compound & symmetry & case & functional & N(E) within ~0.4 eV of E$_{F}$ [states/eV per atom] & DOS spin polarization near E$_{F}$ [%] & net spin magnetization integrated over the cell [μB] & maximum local spin moment [μB] \\
\hline
ZnNi$_{12}$Cr$_{3}$ & P4/mmm & Pd$_{\mathrm{Ni}}$ (site 1 of 5), dopant: Pd, 8.33% & PBEsol & 1.186 & 49.85 & 4.636 & 2.546 \\